According to DFT (PBEsol), Al substituting for N in a stack of orthorhombic Hf0.5Zr0.5O2 sandwiched between TiN(111) electrodes (in the electrode's outer plane at interface 1, at a site bonded to 6 Ti, 6.3×10¹³ per cm²) (remark: one site in one model; the defect moves or rebonds away from this site; includes another atom's leaving its site; includes a wider rearrangement of the stack; not checked against measurements) has a formation energy at the electrode's Fermi level (against fcc Al and N2 molecules) of 5.27 eV.
According to LAK, C-substituted O site in an a-HfO2 stack with TiN(001) electrodes on both sides and 5.2 more O per square nanometre (8.1 Å from the electrode's outer plane at interface 1, in the amorphous HfO2, at a site bonded to 4 Hf, 8.6×10¹³ per cm²) (remark: one site in one model; the defect moves or rebonds away from this site; includes another atom's leaving its site; includes a wider rearrangement of the stack; not checked against measurements) has a formation energy at the electrode Fermi level, referenced to graphite and molecular O2 of 8.16 eV.
At the r2SCAN meta-GGA level, Al in place of Ti in the a-HfO2 stack between Ti3AlC(001) electrodes (in the electrode's outer plane at interface 1, at a site bonded to 4 Al + 1 C + 1 O, 7.2×10¹³ per cm²) (remark: one site in one model; not checked against measurements) shows a ΔEf at the electrode EF, fcc Al and hcp Ti as chemical-potential references of 0.83 eV.
According to LAK, an O vacancy in an O-enriched stack of amorphous Al2O3 between Mo(110) electrodes, 6.2 extra O per nm² (5.9 Å from the electrode's outer plane at interface 2, in the amorphous Al2O3, at a site bonded to 3 Al, 8.9×10¹³ per cm²) (remark: one site in one model; not checked against measurements) has a defect formation energy at the electrode Fermi level, referenced to O2 molecules of 6.65 eV, a ΔE(O at this site → O interstitial inside the metal electrode), negative if downhill of 5.62 eV and a relocation energy of oxygen from this site to the nearest interface (negative if favorable) of 2.58 eV.
According to LAK, interstitial H in a stack of monoclinic HfO2(010) between W(110) electrodes with 5.6 more O per nm² (10.4 Å from the electrode's outer plane at interface 1, in the monoclinic HfO2, 9.4×10¹³ per cm²) (remark: one site in one model; only one void was searched; not checked against measurements) has a defect formation energy at the electrode Fermi level, referenced to H2 molecules of 1.53 eV.
According to LAK, N in place of O in the a-ZrO2 stack between TiN(001) electrodes (2.1 Å from the electrode's outer plane at interface 1, at a site bonded to 1 Ti + 3 Zr, 8.6×10¹³ per cm²) (remark: one site in one model; includes another atom's leaving its site; includes a wider rearrangement of the stack; not checked against measurements) has an E_form (EF = electrode Fermi level, μ referenced to molecular N2 and O2) of 2.49 eV.
At the HSE06 hybrid DFT level, oxygen vacancy in TaN(001)/a-HfO2/TaN(001) stack with 4.8 extra O atoms per nm² (9.6 Å from the electrode's outer plane at interface 2, in the amorphous HfO2, at a site bonded to 4 Hf, 8.0×10¹³ per cm²) (remark: one site in one model; not checked against measurements) shows a defect formation energy at the electrode Fermi level, referenced to O2 molecules of 5.79 eV, a scavenging energy for moving this site's O into an existing N vacancy in the electrode (negative = favourable) of 4.24 eV and a relocation energy of oxygen from this site to the nearest interface (negative if favorable) of 3.26 eV.
At the DFT (PBEsol) level, interstitial H in a stack of monoclinic HfO2(010) between Mo(110) electrodes (1.2 Å from the electrode's outer plane at interface 1, 9.4×10¹³ per cm²) (remark: one site in one model; not checked against measurements) shows a defect formation energy at the electrode Fermi level, referenced to H2 molecules of -0.76 eV.